Simulation summary

r²SCAN predicts that an O atom (bonded to 2 In and 2 Zn; 2.87 Å from the defect) at an O vacancy holding one H (charge -1; as H on metal; the missing O was bonded to 2 In and 1 Zn; nearest metals In at 1.9 Å, Zn at 2.1 Å, In at 2.2 Å, In at 3.2 Å and Zn at 3.6 Å) in amorphous In-Zn oxide (In:Zn = 1:1) (remark: not checked against measurements; a learned potential made the glass; the structure isn't a minimum in HSE06; it may ionize in a larger cell; metals trap two of the electrons, and in HSE06 such forms are almost never as stable as charge +1; without the cell's charged background, about 0.2 eV higher per unit of positive charge; with the core hole its sign may differ) has an initial-state ΔBE(O 1s) vs. the O mean in the defect-free film of 0.48 eV and an O 1s binding energy shift in the initial-state approximation, relative to the same atom without the defect of -0.05 eV. PBE0-D3(BJ)//ωB97X-D3(BJ) gives gas-phase abstraction from SnCl$_{4}$ by atomic hydrogen to form SnCl$_{3}$ and HCl a molar reaction enthalpy Δ$_{r}$H at T = 298 K of -83.5 kJ mol⁻¹. HSE06 on r²SCAN geometries predicts that an excess Y atom in non-crystalline Si$_{3}$N$_{4}$ (q = +2 e, Fermi level in mid-gap, arithmetic mean over the global-minimum sites of the cells) (remark: not checked against measurements; a learned potential made the glass; the guest binds to a flaw of the glass in some cells; charge or spin leaves the guest in some cells; an electronic state is unsure; the glass settled further in some cells) has a solution energy (atomic Y reference) of -4.81 eV. r²SCAN+rVV10 predicts that lead-doped TiO$_{2}$ anatase (1 Pb in place of titanium and 1 vacant oxygen site in 16 formula units) (unstressed, most stable arrangement identified, Pm space group) (remark: not checked against measurements) has a smallest of the lattice parameters a, b and c of 3.774 angstrom, a second-largest lattice parameter of 3.786 angstrom, a largest unit cell length of 9.640 angstrom, a V$_{f}$.u. of 34.43 Å^3 and a greatest distance of any atom from its ideal site of 0.98 angstrom.